Computed values

Q: What does a collision-limit estimate on r2SCAN-D4//PBE0-D3(BJ) give for the gas-phase reaction GeMeCl3 → GeCl3 + Me (remark: not checked against measurements)?
A: The upper-limit estimate of log10(k∞ / s⁻¹) at T = 200 °C is -14.6, the upper-limit estimate of log10(k∞ / s⁻¹) at T = 300 °C is -8.9 and the upper-limit estimate of log10(k∞ / s⁻¹) at T = 400 °C is -4.8.

Task: estimate the a collision-limit estimate on r2SCAN-D4//PBE0-D3(BJ) result for the gas-phase reaction ScCl3(AsH3) → ScCl3 + AsH3 (remark: not checked against measurements).
Answer: upper-limit estimate of log10(k∞ / s⁻¹) at T = 200 °C 8.8, upper-limit estimate of log10(k∞ / s⁻¹) at T = 300 °C 10.2 and upper-limit estimate of log10(k∞ / s⁻¹) at T = 400 °C 11.2

Q: What does a collision-limit estimate on r2SCAN-D4//PBE0-D3(BJ) give for the gas-phase reaction SeMe(NEtMe) → SeMe + NEtMe (remark: not checked against measurements)?
A: The upper-limit estimate of log10(k∞ / s⁻¹) at T = 200 °C is -0.6, the upper-limit estimate of log10(k∞ / s⁻¹) at T = 300 °C is 2.8 and the upper-limit estimate of log10(k∞ / s⁻¹) at T = 400 °C is 5.2.

Q: What does a collision-limit estimate on r2SCAN-D4//PBE0-D3(BJ) give for the gas-phase reaction Fe(C4H6)(CO)3 → Fe(C4H6)(CO)2 + CO (C4H6: butadiene) (remark: not checked against measurements; a ground state's spin is unsure)?
A: The upper-limit estimate of log10(k∞ / s⁻¹) at T = 200 °C is -4.4, the upper-limit estimate of log10(k∞ / s⁻¹) at T = 300 °C is -0.2 and the upper-limit estimate of log10(k∞ / s⁻¹) at T = 400 °C is 2.7.

Task: estimate the a collision-limit estimate on r2SCAN-D4//PBE0-D3(BJ) result for the gas-phase reaction LaCp2(OH) → LaCp2 + OH (remark: not checked against measurements).
Answer: upper-limit estimate of log10(k∞ / s⁻¹) at T = 200 °C -39.3, upper-limit estimate of log10(k∞ / s⁻¹) at T = 300 °C -29.6 and upper-limit estimate of log10(k∞ / s⁻¹) at T = 400 °C -22.8

Task: estimate the a collision-limit estimate on r2SCAN-D4//PBE0-D3(BJ) result for the gas-phase reaction SiH3(NHEt) → SiH3 + NHEt (remark: not checked against measurements).
Answer: upper-limit estimate of log10(k∞ / s⁻¹) at T = 200 °C -22.0, upper-limit estimate of log10(k∞ / s⁻¹) at T = 300 °C -15.0 and upper-limit estimate of log10(k∞ / s⁻¹) at T = 400 °C -10.0

Task: estimate the a collision-limit estimate on r2SCAN-D4//PBE0-D3(BJ) result for the gas-phase reaction GaHEt2 → GaHEt + Et (remark: not checked against measurements).
Answer: upper-limit estimate of log10(k∞ / s⁻¹) at T = 200 °C -9.7, upper-limit estimate of log10(k∞ / s⁻¹) at T = 300 °C -4.5 and upper-limit estimate of log10(k∞ / s⁻¹) at T = 400 °C -0.8

Q: What does a collision-limit estimate on CCSD(T)//PBE0-D3(BJ) give for the gas-phase reaction GaH → Ga + H (remark: not checked against measurements)?
A: The upper-limit estimate of log10(k∞ / s⁻¹) at T = 200 °C is -15.2, the upper-limit estimate of log10(k∞ / s⁻¹) at T = 300 °C is -9.9 and the upper-limit estimate of log10(k∞ / s⁻¹) at T = 400 °C is -6.2.

Task: estimate the a collision-limit estimate on CCSD(T)//PBE0-D3(BJ) result for the gas-phase reaction ScCl2(NMe2) → ScCl2 + NMe2 (remark: not checked against measurements).
Answer: upper-limit estimate of log10(k∞ / s⁻¹) at T = 200 °C -23.5, upper-limit estimate of log10(k∞ / s⁻¹) at T = 300 °C -16.1 and upper-limit estimate of log10(k∞ / s⁻¹) at T = 400 °C -10.8

Q: What does a collision-limit estimate on r2SCAN-D4//PBE0-D3(BJ) give for the gas-phase reaction Sr(dmap)2 → Sr(dmap) + dmap (dmap: 1-dimethylamino-2-propoxo) (remark: not checked against measurements)?
A: The upper-limit estimate of log10(k∞ / s⁻¹) at T = 200 °C is -22.1, the upper-limit estimate of log10(k∞ / s⁻¹) at T = 300 °C is -14.5 and the upper-limit estimate of log10(k∞ / s⁻¹) at T = 400 °C is -9.1.

Task: estimate the a collision-limit estimate on CCSD(T)//PBE0-D3(BJ) result for the gas-phase reaction Co(SiCl3)(CO)4 → Co(SiCl3)(CO)3 + CO (remark: not checked against measurements; a ground state's spin is unsure; a large T1 diagnostic).
Answer: upper-limit estimate of log10(k∞ / s⁻¹) at T = 200 °C 2.3, upper-limit estimate of log10(k∞ / s⁻¹) at T = 300 °C 5.1 and upper-limit estimate of log10(k∞ / s⁻¹) at T = 400 °C 7.1

Task: estimate the a collision-limit estimate on ωB97M-V//PBE0-D3(BJ) result for the gas-phase reaction GaCl(OH)2 → Ga(OH)2 + Cl (remark: not checked against measurements).
Answer: upper-limit estimate of log10(k∞ / s⁻¹) at T = 200 °C -29.0, upper-limit estimate of log10(k∞ / s⁻¹) at T = 300 °C -21.0 and upper-limit estimate of log10(k∞ / s⁻¹) at T = 400 °C -15.4

Task: estimate the a collision-limit estimate on ωB97M(2)//PBE0-D3(BJ) result for the gas-phase reaction InF2Cl → InF2 + Cl (remark: not checked against measurements).
Answer: upper-limit estimate of log10(k∞ / s⁻¹) at T = 200 °C -22.1, upper-limit estimate of log10(k∞ / s⁻¹) at T = 300 °C -15.4 and upper-limit estimate of log10(k∞ / s⁻¹) at T = 400 °C -10.6

Q: What does a collision-limit estimate on ωB97M(2)//PBE0-D3(BJ) give for the gas-phase reaction Ga(OSiMe3)3 → Ga(OSiMe3)2 + OSiMe3 (remark: not checked against measurements)?
A: The upper-limit estimate of log10(k∞ / s⁻¹) at T = 200 °C is -29.1, the upper-limit estimate of log10(k∞ / s⁻¹) at T = 300 °C is -20.3 and the upper-limit estimate of log10(k∞ / s⁻¹) at T = 400 °C is -14.1.

Task: estimate the a collision-limit estimate on r2SCAN-D4//PBE0-D3(BJ) result for the gas-phase reaction TiCl4(OMe2) → TiCl4 + Me2O (remark: not checked against measurements; at the collision or kT/h limit).
Answer: upper-limit estimate of log10(k∞ / s⁻¹) at T = 200 °C 13.0

Task: estimate the a collision-limit estimate on PBE0-D3(BJ) result for the gas-phase reaction SiI(NMe2)3 → SiI(NMe2)2 + NMe2 (remark: not checked against measurements).
Answer: upper-limit estimate of log10(k∞ / s⁻¹) at T = 200 °C -20.8, upper-limit estimate of log10(k∞ / s⁻¹) at T = 300 °C -13.6 and upper-limit estimate of log10(k∞ / s⁻¹) at T = 400 °C -8.6